According to DFT (r2SCAN), Zr2C (R-3m) has an E_f of -0.72 eV atom⁻¹.
At the DFT (r2SCAN) level, Sr4Cu2Fe3O8Se2 (I4/mmm) shows a mean atomic volume of 14.5 A^3/atom.
At the hybrid DFT (HSE06) level, Rb2LiNbS4 (Fddd) shows a computed minimum direct band gap of 3.22 eV and a computed band-gap energy (incl. SOC) of 3.13 eV.
At the DFT (r2SCAN) level, Ba4Al3Si (Pmm2) shows a bulk modulus B0 of 25 GPa.
At the DFT (r2SCAN) level, BaSrZrSnO6 (F-43m) shows a Bader partial charge averaged over Ba sites of 1.58 e, a Bader partial charge averaged over Sr sites of 1.65 e, a Bader partial charge averaged over Zr sites of 2.65 e, a Bader partial charge averaged over Sn sites of 2.58 e and a Bader partial charge averaged over O sites of -1.41 e.
At the DFT (r2SCAN) level, YAuZn2Al (Imm2) shows a L* of 77, a CIELAB a* (+ red, − green) of 3, a colour coordinate b* of 4 and a chroma C* of 5.
According to DFT (r2SCAN), Fe3CuAl4 (P4/mmm) has a ρ_calc of 5.67 g/cm3.
At the DFT (r2SCAN) level, SrPb3F8 (I4/mmm) shows an energy separation between the two highest valence bands of 0.00 eV.
At the r2SCAN+U level, Sr2La2Cr3MoO12 (C2/m) shows a valence band effective density of states Nv at room temperature of 3.4e+20 cm⁻³, a ΔE to next VB (same spin) of 0.38 eV and an energy spacing ΔE between the α- and β-spin valence-band tops of 0.46 eV.
According to DFT (r2SCAN), Sr3RhTiO7 (I4mm) has a bulk modulus (K) of 152 GPa.
According to hybrid DFT (HSE06), MnSbS2Cl (C2/m) has a computed energy band gap of 2.29 eV.
According to DFT (r2SCAN), Ba6Ti5OS15 (C2221) has a bulk-to-shear modulus ratio of 1.90, a longitudinal speed of sound of 4.62 km/s, a transverse acoustic velocity of 2.57 km/s, a Debye sound velocity vD of 2.86 km/s, a Debye temp. of 297 K and a minimum lattice contribution to the thermal conductivity of 0.66 W m⁻¹ K⁻¹.
According to DFT (r2SCAN), Ti4C3O (Cmmm) has a bulk modulus B0 of 257 GPa.
According to DFT (r2SCAN), Sr3TaO6 (C2/m) has a nearest-neighbour bond length d(Ta–O) of 1.99 Å and a nearest-neighbour bond length d(Sr–O) of 2.43 Å.
At the r2SCAN+rVV10 level, Tc2SeS3 (P-1) shows an average volume of technetium atoms by Bader partitioning of 12.5 Å³, an average volume of selenium atoms by Bader partitioning of 24.2 Å³ and an average volume of sulfur atoms by Bader partitioning of 21.4 Å³.
According to DFT (r2SCAN), Sr3YAg4 (P4/mmm) has a reflectance dip wavelength of 620 nm and a reflectance at the dip minimum of 34 %.